Simulation summary

CuPtSn$_{8}$ in C222, no. 21 by SevenNet-l3i5 (machine-learned potential) -> E$_{f}$ -0.14 eV atom⁻¹
Ca$_{2}$LaTaO$_{6}$ in C2/m, no. 12 by DFT (r2SCAN) -> effective mass of electrons 0.81 m0
Be$_{3}$ZnS$_{3}$Se in P3m1, no. 156 by MACE-MPA-0 (machine-learned potential) -> elastic modulus C$_{44}$ 37.79 GPa, ν$_{VRH}$ 0.276, isotropic aggregate V$_{P}$ 6.514 km/s, transverse acoustic velocity v$_{T}$ in polycrystalline form 3.626 km/s, Debye temperature (elastic) 469.4 K
PbMg$_{4}$SeTe$_{4}$ in I4/mmm, no. 139 by DFT (r2SCAN) (remark: doubtful) -> total (electronic + ionic) dielectric constant 37.0